Computed values

Compound & Space group & Theory & Result \\
\hline
rhombohedral Ba2SrTeO6 & R-3, #148 & DD-r²SCANH with spin-orbit coupling & calculated energy band gap 6.7 eV \\
cubic Sc3TiN4 & Pm-3m, #221 & r2SCAN & Fermi velocity (RMS average) 7.01 10⁵ m/s; ωp (E ∥ a) 4.40 eV; plasma energy along the b direction 4.40 eV; ħω_p,c 4.40 eV \\
cubic NaPaO3 & Pm-3m, #221 & r2SCAN & magnetization M 0.0 μB per atom \\
tetragonal Ti4MoRe5(112) surface & P4/mmm, #123 & r2SCAN & surface energy per unit area 3.3 J m⁻² \\